DFT results

surface step MoBr₂* + H* → MoBr* + HBr* on the Mo/Si-terminated (110) surface of tetragonal MoSi₂
functional: harmonic transition-state theory on rev-vdW-DF2
remark: this method missed its lab check on barriers; no saddle, and the path may rise further
log10 of the forward rate constant in s⁻¹ at 200 °C, per site at unit coverages: -7.7
log10 of the forward rate constant in s⁻¹ at 300 °C, per site at unit coverages: -4.0
log10 of the forward rate constant in s⁻¹ at 400 °C, per site at unit coverages: -1.4
log10 of the reverse rate constant in s⁻¹ at 300 °C, per site at unit coverages: 11.9